First-principles data

Task: estimate the r2SCAN result for C at the asymmetric 61.9° grain boundary (1 -5 5)/(-7 -1 1) (Σ17) in bcc Mo (lowest-energy configuration from the search, coverage 2.82 nm⁻²).
Answer: closest C-Mo approach 2.11 angstrom, average Bader charge of the C solute atoms -1.54 e and ⟨V<sub>Voronoi</sub>⟩ of solute C 10.6 Å^3